We ran DFT-r2SCAN on Ta2Cu in I4/mmm and found that its lightness in the CIE L*a*b* color space is 78, its CIELAB red-green coordinate a* is 3, its CIE b* is -1 and its chroma C* is 3.

We ran DFT-r2SCAN on CuCo5S8 in F-43m and found that its net magnetization is 0.11 T and its spin polarization at E_F is 93 %.

When ordered Cd0.75Zn0.25Br2 in R-3m is calculated with r2SCAN with spin–orbit coupling, the r2SCAN-calculated gap including spin-orbit effects is 3.41 eV.

We ran DFT-r2SCAN on ordered ZnGa0.5Al0.5 in C2/m and found that its formation enthalpy is 0.07 eV atom⁻¹.